* YSI (space group Pmmn): r2SCAN+D3(BJ)-ATM+SOC (remark: doubtful: it includes the strain energy of another functional's geometry) formation energy -2.26 eV/atom
* La4ZrTi3Si4 (space group I-42m): r²SCAN formation energy -0.62 eV/atom
* intermetallic Ru2Al3 (space group I4/mmm), Au at the Ru position, 1 in 18: GGA-PBEsol density of states within about 0.4 eV of the Fermi level 0.280 states/eV per atom
* In4Se3S (space group R3m), Pb substituting for In (site 1 of 4), 1 in 16: r2SCAN+rVV10 (remark: doubtful: it includes the strain energy of another functional's geometry) substitution energy 1.49 eV
* Ga2Al4N5As (space group Cm): r²SCAN lattice constant a 17.23 Å, lattice constant b 3.260 Å, lattice constant c 5.266 Å
* intermetallic V3Al (space group Cmmm), neutral vanadium vacancy (next to 4 Al and 10 V), 36-atom cell, Al-rich: r²SCAN formation energy 2.30 eV
* intermetallic Nb8Au (space group I4/mmm): optB88-vdW density of states within about 0.2 eV of the Fermi level 0.887 states/eV per atom
* GaAl2B2As5 (space group R3m), (11-20) surface, 7.5 Å film: rMS-RPBEl (remark: doubtful: it includes the strain energy of another functional's geometry) surface energy 0.43 J/m2
* titanium tantalum tungsten nitride (TiTa2WN4) (space group P3m1), (11-20)-oriented surface, 4.3 Å film: HSE density of states within about 0.2 eV of the Fermi level 0.545 states/eV per atom
* zirconium tin phosphide (Zr5Sn3P) (space group P63/mcm), Pb at the Sn position, 1 in 12: BEEF-vdW density of states within about 0.4 eV of the Fermi level 0.540 states/eV per atom
* ordered In0.6Ga0.4As0.6Sb0.4 (space group Imm2): r2SCAN+D3(BJ) (remark: doubtful: it includes the strain energy of another functional's geometry) formation energy -0.27 eV/atom
* intermetallic AuInSn (space group Cm), Zn at the In position (site 2 of 4), 1 in 12: r²SCAN density of states within about 0.4 eV of the Fermi level 0.352 states/eV per atom
* potassium hexabromotellurate (space group P21/c), S at the Br position (site 2 of 3), 1 in 24: HSE lattice constant a 7.608 Å, lattice constant b 8.030 Å, lattice constant c 13.05 Å, mean distance from the doped site to its nearest neighbour 2.280 Å, change in volume per atom -1.464 %
* intermetallic TiPt6Ga (space group P4/mmm): HSE density of states within about 0.4 eV of the Fermi level 0.389 states/eV per atom
* VSn2S4Se2 (space group C2/m): BEEF-vdW net magnetic moment 0.11 μB/atom
* CaGeO3 wollastonite (space group P-1), S substituting for O (site 8 of 9), 1 in 18: HSE calculated widest gap near the Fermi level 5.086 eV, calculated gap between filled and empty levels 5.086 eV
* intermetallic HfZrAg (space group I4mm), (100)-oriented surface, 4.8 Å film: LDA density of states within about 0.2 eV of the Fermi level 1.329 states/eV per atom
* intermetallic FePtPdNi (space group R3m): GGA-PBEsol bulk modulus 222 GPa
* CmPd3 (space group Pm-3m), (111)-oriented surface, 7.1 Å film: HSE (remark: not the ground state) calculated band gap 0.00 eV
* indium gallium aluminum phosphide (InGaAlP3) (space group P21), Hg at the In position, 1 in 8: HSE calculated widest gap near the Fermi level 1.978 eV, calculated gap between filled and empty levels 0.000 eV
* intermetallic Sc4Rh2CoZn (space group R-3m), Cu at the Rh position, 1 in 8: r²SCAN density of states within about 0.4 eV of the Fermi level 0.514 states/eV per atom
* BiTaO4 (space group Pnc2), neutral O vacancy (3-fold site), 24-atom cell, from the pure elements: SCAN (remark: doubtful: it includes the strain energy of another functional's geometry) formation energy 4.72 eV
* ZrFe2Sn (space group Fm-3m): HSE lattice constant a 6.173 Å, density 9.082 g/cm³, mean distance to the nearest neighbour 2.673 Å, mean distance from Zr to its 8 nearest neighbours 2.673 Å
* Sc2Te3 (space group R-3c), (0001) surface, 13.2 Å film: GW (G0W0@r2SCAN) calculated band gap 1.69 eV